Simulation summary

| compound | symmetry | case | method | calculated lowest direct band-gap energy E_dir [eV] | experiment |
|---|---|---|---|---|---|
| rock salt PbSe | No. 225 | - | GW (G₀W₀@LDA) | 0.435 | smallest direct gap = 0.29 eV (rocksalt, 300 K, direct) |
| Ga3Al2P5 | R3m | - | HSE03 | 2.449 | - |
| Ga3ScMg2O8 | No. 8 | +1.5% equibiaxial strain in (001) | r²SCAN | 2.996 | - |
| CuAu-ordered GaAlAs2 | No. 115 | +1.5% equibiaxial strain in (110) | LDA | 0.451 | - |
| MnSiN2 | Pna21 | +2.4% biaxial strain in the (001) plane | GGA-PBEsol | 1.410 | - |
| cubic CdS | No. 216 | at 8 GPa | GW (G₀W₀@PBE) | 2.192 | CdS (cubic, F-43m) at ambient pressure: band gap = 2.5 eV (298 K) |
| Sn2Ge2Se5S3 | - | sheet, +1.2% biaxial strain in its plane | GGA-PBE | 0.603 | - |
| Ga2CdSe4 | No. 82 | constrained to the CdGa2S4 lattice | HSE06@PBE | 2.450 | unstrained Ga2CdSe4 (thiogallate, I-4): smallest direct gap = 2.32 eV (300 K, allowed transition, optical) |